Calculated properties

Compound  Symmetry  Case  Theory  Remark  Result
monoclinic Sc3In2GaN6  C2/m, #12  (010) facet, 4.8 Å slab  DFT (PBEsol)  -  average nearest-neighbor distance 2.132 Å; z_max − z_min of the slab's atomic positions 3.201 Å; shortest interatomic distance d_min 2.070 Å
rhombohedral Sb2Te3  R-3m, #166  neutral antisite Te on the Sb sublattice, in the antimony-rich limit, using a cell of 35 atoms  DFT-LDA  doubtful: it includes the strain energy of another functional's geometry  E_form 0.97 eV